Task: estimate the r²SCAN result for YZr3Rh3PtSb4 in R3m, No. 160.
Answer: shear modulus 65 GPa and modulus of elasticity in tension 167 GPa